magnesium aluminium oxide spinel, Zn(i)
functional: DD-RSH-CAM
remark: a lower state may be missing; this method missed its lab check
max. stable charge state q: 2 e
lowest value of q among the stable charge states: -2 e

α-aluminum(III) oxide (R-3c), V(O)–V(O) center, net spin moment: 1 μB for charge -1, 0 μB for charge -2
functional: r²SCAN
remark: such values missed their lab check
reorganisation energy λ for q = -1, starting at the q = -2 equilibrium geometry: 1.14 eV
S (q = -1, from the q = -2 geometry): 24
effective vibrational energy ħΩ of the charge -1 state along the -1/-2 configuration coordinate: 36 meV
reorganisation energy λ for q = -2, starting at the q = -1 equilibrium geometry: 1.09 eV
S (q = -2, from the q = -1 geometry): 21
effective vibrational energy ħΩ of the charge -2 state along the -1/-2 configuration coordinate: 40 meV

Hf-site Ga near the a-HfO2/a-In3GaZn2O8 interface, at a depth of 5.8 Å in amorphous HfO2 from interface 2, 6-fold coordinated by O
functional: HISS
remark: one site in one model; shallow levels aren't counted
stable charge state at the a-In3GaZn2O8 VBM: 1 e
charge state of lowest formation energy at the conduction band minimum of amorphous In3GaZn2O8: -1 e

loss of one H atom from adsorbed N2H4 to the Ir(111) surface, leaving NH2NH* and H*, at a CH2CHCH2 precoverage of 2.9 per nm², simulation cell of 1.03 nm² in the surface plane
functional: rev-vdW-DF2
remark: this method missed its lab check on clean surfaces' barriers; the layer rearranges into a higher form than its reference, and a lower one may exist
reverse activation barrier from the separately adsorbed products: 1.09 eV

gas-phase reaction MoO2(acac)2 + cyclo[NHSiH2NHSiH2] → MoO2(cyclo[NSiH2NHSiH2])(acac) + Hacac, second reactant: a molecular model of a silazane ring of two Si; surface modeled: silicon nitride; Hacac: acetylacetone (enol), acac: acetylacetonate
functional: PW6B95-D3(BJ)//ωB97X-D3(BJ)
remark: not checked against measurements; a structure keeps a stray imaginary mode
molar reaction enthalpy Δ_rH at T = 298 K: 33.8 kJ/mol

reaction Ti(CH3)Cl3* → TiCl3* + CH3* on Al-terminated γ-TiAl(110) precovered with 6.6 C2H5 per nm², simulation cell of 1.37 nm² in the surface plane
functional: RPBE//rev-vdW-DF2
remark: the surface itself rearranges; an adsorbed state may be short-lived; the barrier may be far too high, as the path may not begin at the reactant's lowest pose; the layer rearranges into a higher form than its reference, and a lower one may exist; may include a further rebuilding of the surface; the reactant is unbound in this method, so this means little
activation energy from the adsorbed reactant: 4.99 eV

hexagonal tantalum(III) nitride (P-62m), vacancy-mediated In diffusion, occupying the Ta lattice site, associated with a missing Ta atom
functional: optB86b-vdW on r2SCAN geometries
remark: not checked against measurements; may not be converged with the cell's size
solute–vacancy binding energy (positive = attractive): -0.28 eV

Pt–ring bond cleavage in adsorbed Pt(cyclo[C(CH2)CHCHCHCH]) on Pt(111), giving Pt* and cyclo[C(CH2)CHCHCHCH]*
functional: harmonic transition-state theory on optB88-vdW//rev-vdW-DF2
remark: the same calculation in rev-vdW-DF2 missed its lab check on barriers; an adsorbate's ring lies on the surface, and has nearly left its metal
log10 k_f(200 °C) in s⁻¹: 8.1
log10 k_f(300 °C) in s⁻¹: 8.9
log10 k_f(400 °C) in s⁻¹: 9.4